First-principles data

compound  symmetry  case  functional  remark  electron affinity χ [eV]  experiment
Ga2SeS  P3m1  sheet, 3 layers  DFT-LDA  doubtful  5.1  -
PbTe  -  (001)-cut slab, around 10 angstroms thick, outermost lead swapped out for tin  DFT-LDA  -  4.3  -
2H-SnS2  P-3m1, no. 164  two-dimensional (2D) nanosheet, 4L  DFT-LDA  -  5.6  SnS2 (P-3m1): electron affinity = 4.2 eV
trigonal GaInSe2  P3m1, no. 156  two-dimensional (2D) nanosheet, 2L  optB86b-vdW  doubtful  4.9  -
trigonal Zn3SnMg2S3Se3 (10-10)  P31m, no. 157  18.1 Å thin film  r²SCAN  -  3.3  -
hexagonal Na3Sb (0001)  P63/mmc, no. 194  19.1 Å thin film  HSE06@PBE  -  2.1  Na3Sb (P63/mmc): electron affinity = 2.1 eV
2H-WTe2  -  two-dimensional (2D) nanosheet, 1-layer  DFT-LDA  -  3.8  -
rhombohedral Zn4MnSe5 (11-20)  R3m, no. 160  8.2 Å thin film  GGA-PBE  -  4.3  -
tetragonal AlCuTe2 (110)  I-42d, no. 122  10.8 Å thin film  r²SCAN  -  4.1  -
In2AlP2As  Cm  (010) surface, 4.1 Å film  PBE+D3  -  3.4  -
rhombohedral Zn2Cd3S3Se2 (11-20)  R3m, no. 160  4.1 Å thin film  GGA-PBE  -  3.6  -
diamond cubic Si (111)  Fd-3m, no. 227  H-capped slab of thickness 6.3 Å  GGA-PBE  -  3.5  -
trigonal In3As2Sb (11-20)  P3m1, no. 156  4.4 Å thin film  GGA-PBE  -  3.4  -
Sb4Se3Te3  C2/m  (010) surface, 8.3 Å film  DFT-LDA  -  4.3  -
alpha-MgCl2  R-3m  sheet, 1 layer  r2SCAN+D3(BJ)  -  1.5  -
Ba2YNbO6  Fm-3m  (110) surface, 12.0 Å film  GGA-PBE  -  2.7  -